Simulation summary

| formula | space group | theory | result |
|---|---|---|---|
| HfO₆SiZn₂ | R3, No. 146 | TPSS | computed bandgap energy 3.32 eV |
| Ru2Mo | P-3m1 | PBEsol | average DOS within approximately ±0.2 eV of the Fermi level 0.980 states/eV per atom; mean carrier speed at the Fermi energy 3.901 10⁵ m/s |